Simulation summary

ScAgZrSe4 (Imma), lutetium on the scandium site, 1 out of 4 by GGA-PBEsol -> energy of substitution -0.16 eV